Computed values

- AgGaSO (C2): r2SCAN meta-GGA (remark: doubtful: a label or description may not fit the structure that was computed) median energy of the optical transitions 6.274 eV
- Cu2HgGeS4 (Pmn21), at 12 GPa: r2SCAN-L median energy of the optical transitions 4.836 eV
- HfZrMo4O16 (C2), +1% biaxial strain in the (001) plane: r2SCAN meta-GGA median energy of the optical transitions 6.994 eV, energy relative to the unstrained cell 1.335 meV/atom, mean in-plane stress, positive in tension 1.929 GPa
- Al2SSe2 (I41md), at 2 GPa: SCAN median energy of the optical transitions 6.801 eV
- Hg2Cd6S7Se (P3m1), on the lattice of Pb2Cd6S7Se: r2SCAN meta-GGA median energy of the optical transitions 4.659 eV
- Ca2HgO2I2 (C2/m): r2SCAN meta-GGA median energy of the optical transitions 6.620 eV
- TlVBr6 (F-43m): r2SCAN meta-GGA median energy of the optical transitions 1.453 eV
- B4BiAsSb2 (Amm2), -0.8% biaxial strain in the (001) plane: DFT-LDA median energy of the optical transitions 4.562 eV
- GeHfO3 (Pm-3m): r2SCAN meta-GGA (remark: doubtful: two programs disagree under PBEsol) median energy of the optical transitions 4.882 eV
- K2CuAgHf2Se6 (Amm2): DFT (PBEsol) median energy of the optical transitions 3.579 eV
- ditantalum pentoxide (Ta2O5) (C2/m), at 3 GPa: DFT (PBEsol) median energy of the optical transitions 6.455 eV
- oxygen (O) (P42/mnm), at 2 GPa: sX-LDA (remark: doubtful: the result may have an error that comes from the set-up or the analysis) median energy of the optical transitions 19.54 eV
- Rb2PbCd2Se4 (C2/m), at 2 GPa: DFT (PBEsol) median energy of the optical transitions 4.303 eV
- PoBiBr (P3m1), +3% uniaxial strain along [11-20], other dimensions held: rev-vdW-DF2 median energy of the optical transitions 2.788 eV
- Ga6As3P2Sb (Cm): r2SCAN meta-GGA median energy of the optical transitions 3.555 eV
- pyrite-type GeN2 (Pa-3), -2% uniaxial strain along [111]: r2SCAN meta-GGA median energy of the optical transitions 8.933 eV, energy relative to the unstrained cell 7.050 meV/atom, uniaxial stress, positive in tension -12.83 GPa